First-principles data

Formula & Space group & measured & Method & Result \\
\hline
U$_2$PbO$_4$Br$_4$ & C2/m & - & r²SCAN+rVV10 & calculated smallest direct band-gap energy E$_g$,dir 1.04 eV \\
Rb3LaF6 & P-3m1 & - & r²SCAN & calculated smallest direct band-gap energy E$_g$,dir 6.03 eV \\
defect chalcopyrite In$_2$HgTe$_4$ & - & band gap = 0.86 eV (defect chalcopyrite, 298 K, structure assignment uncertain) & PBE & calculated smallest direct band-gap energy E$_g$,dir 0.54 eV \\
Al$_{11}$Lu$_5$Cs$_{16}$O$_{32}$ & P1 & - & HSE06 & calculated smallest direct band-gap energy E$_g$,dir 4.77 eV; density ρ 4.77 g/cm³; energy above the convex hull of competing phases 48 meV atom⁻¹ \\